Crystal	Case	Functional	Remark	Maximum O recoil energy in the slab [eV]	Maximum Hf recoil energy in the slab [eV]	Maximum F recoil energy in the slab [eV]	Maximum H recoil energy in the slab [eV]
fluorinated monoclinic HfO2(-111), with 18.3 F per nm², after adding 3.1 HF per nm²	one impact of a neutral 25 eV Ar atom, incident along the normal, on a line that passes 1.60 Å from F 2.5 Å below the top and 0.76 Å from F 3.6 Å below the top, slab at 0 K	r²SCAN molecular dynamics	the total energy wasn't well conserved; one trajectory, not a mean	3.03	1.09	13.66	0.38